Calculated properties

We ran optB88-vdW on a (010) film of Ca2PtP (about 9 Å thick (on the ordered crystal's own axes)) and found that its density of states within about 0.2 eV of the Fermi energy is 0.530 states/eV per atom.
We ran GAM on substitutional O on the S site (O_S) (next to 2 Cu and 2 Ge) in Cu₂GeS₃ [Imm2] (1/15 substitution) and found that its density of states within about 0.4 eV of the Fermi energy is 0.126 states/eV per atom.
When Pb substituting for Mg (next to 8 Pt and 4 Zn) in Mg3Pt4Zn [C2/m] (1 in 12) is calculated with HSE06 (remark: doubtful), the density of states within about 0.4 eV of the Fermi energy is 0.201 states/eV per atom.
We ran r²SCAN on substitutional N on the O site (N_O) (4-fold site) in AgBi₂O₆Pt [R3] (1/18 substitution) (remark: doubtful: the average over energy may be far from the value at the Fermi level itself, and can even change the other way) and found that its density of states within about 0.4 eV of the Fermi energy is 0.226 states/eV per atom.
When the (110) surface plane of Co₂FeNi [P4mm] (7.0 Å thin film) is calculated with HSE06, the computed electronic band gap is 0.00 eV.
We ran rev-vdW-DF2 on PSYZn [R3̄m] and found that its lowest ω_opt(Γ) (< 0 if imaginary) is 44.09 1/cm.
We ran r²SCAN on a neutral Sc-on-Ge antisite (Sc_Ge) in C₂GeInSc₄ [P6̄m2] (32-atom supercell) and found that its density of states within about 0.4 eV of the Fermi energy is 0.470 states/eV per atom.
We ran PBEsol on a neutral vacancy on the Cr sublattice (V_Cr) in CrN₄Ti₃ [Pmmm] (32-atom supercell) and found that its density of states within about 0.4 eV of the Fermi energy is 0.405 states/eV per atom, its near-E_F spin polarization is -6.39 % and its highest spin magnetic moment among all atomic sites is 1.705 Bohr magnetons.
We ran r2SCAN+SOC on substitutional Na on the Zr site (Na_Zr) (site 1 of 4) in Te₆Zr₅ [P3̄m1] (1/15 substitution) and found that its density of states within about 0.4 eV of the Fermi energy is 0.642 states/eV per atom.
When BaH₂SSr [C2/m] is calculated with PET-MAD-S 1.6 (machine-learned potential), the heat of formation is -1.36 eV atom⁻¹.
We ran LDA on substitutional Cl on the I site (Cl_I) (1-fold site) in I₄Te [P1̄] (1/24 substitution) (remark: doubtful: it includes the strain energy of another functional's geometry) and found that its substitution energy is -0.20 eV.
We ran MS-PBEl on a neutral Zn-on-Co antisite (Zn_Co) in CoZn₄Zr [Pmma] (24-atom supercell) and found that its density of states within about 0.4 eV of the Fermi energy is 0.460 states/eV per atom.
When a neutral Al-on-Mg antisite (site 2 of 2) in Mg3Pd12Al [P4/mmm] (32-atom cell, from the pure elements) is calculated with PBEsol, the energy of formation is -0.73 eV.
When a neutral vacancy on the Au sublattice (V_Au) (10-fold site) in Au₅O₂Rb₇ [Immm] (vs. pure elements, 28 atoms/cell) is calculated with PBEsol (remark: doubtful: a label or description may not fit the structure that was computed), the energy of formation is 0.70 eV.
We ran PBEsol on a neutral Sr-on-Y antisite (site 3 of 3) in SrY3In4 [P4/mmm] (32-atom cell) and found that its density of states within about 0.4 eV of the Fermi energy is 0.606 states/eV per atom.
We ran PET-OMat-S (machine-learned potential) on the (100) surface of Ta3NbV [C2/m] (19.8 Å film) and found that its surface energy is 2.31 J m-2.
When C₅Hf₂Ta₂V [Cm] is calculated with optB88-vdW, the density of states within about 0.4 eV of the Fermi energy is 0.327 states/eV per atom.
When substitutional Mo on the W site (Mo_W) (site 2 of 2) in Co₃Ru₃W₂ [P6̄m2] (1/6 substitution) is calculated with PBEsol, the density of states within about 0.4 eV of the Fermi energy is 0.935 states/eV per atom.
When the (112̄0) surface plane of I₂RbTl [R3m] (9.8 Å thin film) is calculated with r²SCAN, the surface energy is 0.15 J m-2.
We ran r²SCAN on the (010) surface of orthorhombic NiGe [Pnma] (5.1 Å film) and found that its WF is 4.55 eV.
When the (100) surface of TiNi2Al5 [I4/mmm] (9.8 Å film) is calculated with SG4 (remark: doubtful: it includes the strain energy of another functional's geometry), the surface energy is 2.02 J m-2.
We ran PBEsol on Al₁₂FeMn [Amm2] and found that its density of states within about 0.4 eV of the Fermi energy is 0.311 states/eV per atom.
We ran MACE-MPA-0 (machine-learned potential) on GaScZn₂ [P4/mmm] and found that its heat of formation is -0.40 eV atom⁻¹.
When substitutional As on the Te site (As_Te) (site 4 of 5) in Cd₂Pb₅Se₂Te₅ [Cm] (1/15 substitution) is calculated with HSE06 (remark: doubtful: the cells may differ in a second way, such as a distortion that only some of them made, so their differences needn't come from the stated change), the computed maximum gap around the Fermi energy is 0.774 eV.